When Mg2ZnO3 [P21/m] is calculated with r²SCAN+rVV10, the average distance from the Mg site to its 4 nearest neighbors is 2.024 angstrom.